First-principles data

BaSrPd₂Ga₂ intermetallic (P3̄m1, #164) / DFT-r2SCAN / interband ε2 (0.5 eV): 90 / interband ε2 (0.75 eV): 39 / interband ε2 (1 eV): 16 / interband ε2 (1.25 eV): 19 / interband ε2 (1.5 eV): 14 / interband ε2 (2 eV): 7.4